When the gas-phase WCl5···Ga(CH3)3 adduct formed prior to ligand exchange to W(CH3)Cl4 and Ga(CH3)2Cl (in the doublet electronic state) is calculated with ωB97X-D3(BJ), the length of the W–Cl bond that is cleaved in the reaction is 2.33 Å, the Mayer bond order of the reaction's scissile W–Cl bond is 0.94, the length of the Ga–C bond that is cleaved in the reaction is 1.99 Å, the Mayer bond order of the reaction's scissile Ga–C bond is 1.00, the r_W–C (bond formed during the reaction) is 3.87 Å and the W–C Mayer BO (bond made in the reaction) is 0.04.

We ran ωB97X-D3(BJ) on WO2Cl2 + GeH2 → WO2(GeH2Cl)Cl (insertion, gas phase) and found that its W–Cl interatomic distance for the bond that reacts in the first reactant is 2.25 Å, its Mayer bond order in reactant 1 of the W–Cl bond involved in the reaction is 1.09 and its net charge on the W atom in reactant 1 by Hirshfeld partitioning is 0.78 e.

We ran ωB97X-D3(BJ) on the gas-phase ligand-exchange reaction WH3(O)Cl + SiH4 → WH4(O) + SiH3Cl and found that its W–Cl interatomic distance for the bond that reacts in the first reactant is 2.27 Å, its Mayer bond order in reactant 1 of the W–Cl bond involved in the reaction is 1.09, its net charge on the W atom in reactant 1 by Hirshfeld partitioning is 0.56 e, its bond distance d(Si–H) (reactant 2, reacting bond) is 1.48 Å, its MBO(Si–H) for the reacting bond in the second reactant is 0.96 and its q_Hirshfeld(Si) in reactant 2 is 0.29 e.

When the gas-phase protolysis W(OH)2Cl4 + H2O → W(OH)3Cl3 + HCl is calculated with ωB97X-D3(BJ), the W–Cl interatomic distance for the bond that reacts in the first reactant is 2.27 Å, the Mayer bond order in reactant 1 of the W–Cl bond involved in the reaction is 1.14, the net charge on the W atom in reactant 1 by Hirshfeld partitioning is 0.69 e, the bond distance d(H–O) (reactant 2, reacting bond) is 0.96 Å and the MBO(H–O) for the reacting bond in the second reactant is 1.00.